First-principles data

## zinc-blende ZnS (space group F-43m), Ge on S's site
DD-RSH-CAM results
emission width at 300 K (electron capture at charge +1): 0.45 eV

## Al7BN8 (space group Cm, #8), K_{Al} center, an ordered alloy, on the 4b site with 4 N neighbours at a mean 1.90 Å
DD-RSH-CAM results
remark: a lower state may be missing
emission width at 300 K (electron capture at charge -1): 0.67 eV